Computed values

HISS gives Os on Ti's site in rutile TiO2 [P42/mnm] (net spin 2 μB at charge +2 and 3 μB at charge +1) (remark: depends on the cell's size; this method missed its lab check) a trap level Et − Ev (2+/+) of 1.44 eV and a trap depth Ec − Et (2+/+) of 2.72 eV.
G₀W₀@r2SCAN + r2SCAN relaxation energies predicts that an Au-for-Ti substitution in cubic SrTiO3 (remark: spin-orbit coupling matters here, and is left out; less sure for a partly filled d or f shell; the host's gap is unsure; not converged with the cell's size; not checked against measurements) has a trap level Et − Ev (-/3-) of 2.30 eV.
HSE06 predicts that a P-for-Al substitution in cubic InAl3As4 [P-43m] (an ordered alloy) has a trap level Et − Ev (2+/+) of 0.83 eV, a trap depth Ec − Et (2+/+) of 1.32 eV, a trap level Et − Ev (+/0) of 1.16 eV, a trap depth Ec − Et (+/0) of 0.99 eV, a trap level Et − Ev (0/-) of 1.69 eV and a trap depth Ec − Et (0/-) of 0.46 eV.
r²SCAN predicts that an added Mo atom in a-ZrO2 (mean over cells' lowest sites) (remark: not checked against measurements; a learned potential made the glass; charge or spin leaves the guest in some cells) has a trap level Et − Ev (3+/2+) of 3.06 eV.
G₀W₀@r2SCAN + r2SCAN relaxation energies gives As in an interstitial position in cubic MgZn7Se8 [F-43m] (an ordered alloy) (remark: a lower state may be missing; the host's gap may be too narrow; not converged with the cell's size; not checked against measurements) a trap level Et − Ev (+/0) of 1.78 eV and a trap level Et − Ev (0/-) of 1.97 eV.
G₀W₀@r2SCAN + r2SCAN relaxation energies gives interstitial Ru in MgZnO2 [Pmc21] (an ordered alloy) (remark: a lower state may be missing; less sure for a partly filled d or f shell; an unsure finite-size correction; the host's gap may be too narrow; not converged with the cell's size; not checked against measurements) a trap level Et − Ev (3+/2+) of 1.69 eV.
HSE06 gives the Ge-Si pair (Ge_Si–Si_i) in diamond cubic Si [Fd-3m] (net spin 1 μB at charge +1 and 0 μB at charge 0, in a metastable form at charge 0) (remark: one charge is never the lowest (negative U); it has rearranged away from the named sites) a trap level Et − Ev (+/0) of 0.75 eV and a trap depth Ec − Et (+/0) of 0.39 eV.
HISS predicts that the Hf-vacancy pair (Hf_Si–V_N) in β-Si3N4 (on the N site with 3 Si neighbours at a mean 1.73 Å, net spin 0 μB at charge +1 and 1 μB at charge 0) (remark: this method missed its lab check) has a trap level Et − Ev (+/0) of 2.60 eV and a trap depth Ec − Et (+/0) of 4.03 eV.
DD-RSH-CAM predicts that Co on Zr's site in HfZrO4 [P-1] (an ordered alloy) (remark: less sure for a partly filled d or f shell; a charge may not be stable; this method missed its lab check) has a trap level Et − Ev (+/0) of 1.47 eV, a trap depth Ec − Et (+/0) of 5.06 eV, a trap level Et − Ev (0/-) of 1.53 eV and a trap depth Ec − Et (0/-) of 5.00 eV.
HSE06 on r2SCAN geometries predicts that an added W atom in a-HfO2 (mean over cells' lowest sites) (remark: not checked against measurements; a learned potential made the glass; an electronic state is unsure) has a trap level Et − Ev (5+/4+) of 3.08 eV and a trap level Et − Ev (4+/2+) of 3.53 eV.
rev-vdW-DF2 predicts that an adatom of Cl on free-standing monolayer MoS2 (2H) under 4% biaxial tension (remark: such values missed their lab check) has a trap level Et − Ev (+/0) of 0.07 eV, a trap depth Ec − Et (+/0) of 0.83 eV, a (+1/0) charge transition level relative to the vacuum level of -5.87 eV, a trap level Et − Ev (0/-) of 0.78 eV, a trap depth Ec − Et (0/-) of 0.12 eV and a (0/-1) charge transition level relative to the vacuum level of -5.16 eV.
HISS predicts that interstitial N in zinc-blende GaAs [F-43m] (net spin 0 μB at charge +1 and 1 μB at charge 0, in a metastable form at charge +1) (remark: this method missed its lab check) has a trap level Et − Ev (+/0) of 0.03 eV and a trap depth Ec − Et (+/0) of 1.69 eV.